First-principles data

CsAu2In2 (C2/m) / DFT (r2SCAN) / r2SCAN plasma frequency 4.12 eV / ρ(300 K) for 8 nm × 8 nm wire from r2SCAN 51.7 μΩ cm / r2SCAN electron-phonon resistivity at 77 K in the Ziman approximation 9.12 μΩ cm / electron transport lifetime τtr at room temperature (Drude model, r2SCAN) 7.4 fs / temperature coefficient of the phonon-limited resistivity at room temperature in r2SCAN 0.338 % per K / ratio of the largest to the smallest principal resistivity calculated with r2SCAN 2.87
Ba2CaGe2N2 (P21/m) / DFT (r2SCAN) / r2SCAN plasma frequency 2.11 eV / ρ(300 K) for 8 nm × 8 nm wire from r2SCAN 23.7 μΩ cm / r2SCAN electron-phonon resistivity at 77 K in the Ziman approximation 7.92 μΩ cm / electron transport lifetime τtr at room temperature (Drude model, r2SCAN) 21.1 fs / temperature coefficient of the phonon-limited resistivity at room temperature in r2SCAN 0.386 % per K / electrical resistivity anisotropy ratio (max/min) 94.70
Ti2N2F (I4/mmm) / DFT (r2SCAN) / r2SCAN plasma frequency 4.35 eV / ρ(300 K) for 8 nm × 8 nm wire from r2SCAN 38.8 μΩ cm / r2SCAN electron-phonon resistivity at 77 K in the Ziman approximation 2.01 μΩ cm / electron transport lifetime τtr at room temperature (Drude model, r2SCAN) 6.7 fs / temperature coefficient of the phonon-limited resistivity at room temperature in r2SCAN 0.470 % per K / ratio of the largest to the smallest principal resistivity calculated with r2SCAN 2.63
Th5Rh2 (C2/c) / DFT (r2SCAN) / r2SCAN plasma frequency 2.77 eV / ρ(300 K) for 8 nm × 8 nm wire from r2SCAN 128.9 μΩ cm / r2SCAN electron-phonon resistivity at 77 K in the Ziman approximation 30.05 μΩ cm / electron transport lifetime τtr at room temperature (Drude model, r2SCAN) 4.8 fs / temperature coefficient of the phonon-limited resistivity at room temperature in r2SCAN 0.340 % per K / electrical resistivity anisotropy ratio (max/min) 1.39
Pt3Se4 (R-3m) / the bands' velocities (r2SCAN, with PBEsol's spin-orbit correction) / r2SCAN plasma frequency 3.26 eV
WMoSi4 (P4/mmm) / the bands' velocities (r2SCAN, with PBEsol's spin-orbit correction) / r2SCAN plasma frequency 2.37 eV
Ti3TaC4 (Pm-3m) / the bands' velocities (r2SCAN, with PBEsol's spin-orbit correction) / r2SCAN plasma frequency 5.19 eV
RuPtBe2 (Fm-3m) / the bands' velocities (r2SCAN, with PBEsol's spin-orbit correction) / r2SCAN plasma frequency 7.66 eV